- Si0.5Ge0.5(100)-(2×1) slab whose dimer atoms each carry one Cl, surface Si atom (bonded to Si and 2 Ge, and to C of the adsorbate; 2.0 Å below the adsorbate-free surface's top heavy atom) beside reacted MgCp2 (turned into C10H10ClMg (with Cl from the slab, on Cl and Si)), surface coverage 0.82 nm⁻²: PBEsol ΔSCF on r²SCAN+rVV10 geometries (remark: its lab check passed, but had no case like this; one random arrangement of the alloy; other products may be lower) core-level Si 2p3/2 binding energy (from the vacuum level of the adsorbate-free surface, calibrated to one measured line) 105.49 eV, core-level Si 2p3/2 binding-energy shift (relative to the substrate's own line) 0.13 eV
- AlN(10-10), with one F on each top Al and one H on each top N, Si atom (in ClH2Si; bonded to 2 H and Cl, and to F of the surface) of reacted SiH2Cl2 (split into ClFH2Si (with F from the slab, with no bond to the surface) and Cl (on Al)), surface coverage 1.08 nm⁻²: r²SCAN ΔSCF on r²SCAN+rVV10 geometries (remark: its lab check passed, but had no case like this; other products may be lower) core-level Si 2p3/2 binding energy (from the vacuum level of the adsorbate-free surface, calibrated to one measured line) 109.03 eV
- clean α-Al2O3(0001) slab, Si atom (in C2H6ClSi; bonded to 2 C and Cl, and to O of the surface) of reacted SiMe2Cl2 (split into C2H6ClSi (on O) and Cl (on Al)), surface coverage 0.73 nm⁻²: r²SCAN ΔSCF on r²SCAN+rVV10 geometries (remark: its lab check passed, but had no case like this; other products may be lower) core-level Si 2p3/2 binding energy (from the vacuum level of the adsorbate-free surface, calibrated to one measured line) 106.85 eV
- Ir(111), with a quarter layer of O in fcc hollows (2×2), Si atom (bonded to 2 Cl, and to O and Ir of the surface) of intact adsorbed SiCl2, coverage 0.98 per nm²: r²SCAN ΔSCF on r²SCAN+rVV10 geometries (remark: its lab check passed, but had no case like this; a bond of the surface opens) core-level Si 2p3/2 binding energy (from the Fermi level, calibrated to one measured line) 100.68 eV